First-principles data

1. Zr₃NbO₈ (R3̄m): rSCAN (remark: doubtful: it includes the strain energy of another functional's geometry) formation energy -3.42 eV/atom
2. Ru4NiSi10 (I4/m): GGA-PBE formation energy -0.39 eV/atom
3. ordered W₀.₅Mo₀.₅Al₅ (P312): BLYP (remark: doubtful: it includes the strain energy of another functional's geometry) formation energy -0.18 eV/atom
4. ordered Ta₀.₅Nb₀.₅P (Imm2): LDA formation energy -1.08 eV/atom
5. HfZrS2Se2 (P-3m1): PET-OMat-S+D3(BJ) (machine-learned potential) formation energy -1.52 eV/atom
6. ZrTaF₆ (Fm3̄m): GGA-PBE formation energy -2.86 eV/atom
7. Ti4Co7Ge6 (Im-3m): GGA-PBE (remark: doubtful: it includes the strain energy of another functional's geometry) formation energy -0.43 eV/atom
8. In2Ga2SSe3 (P3m1): PET-OMat-S (machine-learned potential) (remark: doubtful: it includes the strain energy of another functional's geometry) formation energy -0.53 eV/atom
9. HfGeSiSe₆ (P2): MACE-MPA-0 (machine-learned potential) formation energy -0.36 eV/atom
10. Ta₂NbVSi₂ (P3m1): GGA-PBE formation energy 0.02 eV/atom
11. yttrium orthoniobate (I4₁md): GGA-PBE formation energy -3.10 eV/atom
12. Cs₃Cl₂Br (P6̄m2): PET-MAD-S 1.6 (machine-learned potential) formation energy -2.19 eV/atom